zirconium diphosphide (ZrP2) (C2/m, No. 12), (111) surface plane by DFT-r2SCAN => work function 4.59 eV
BaYO2 (R-3m, No. 166), (01-12) surface plane by r2SCAN+rVV10 => work function 2.93 eV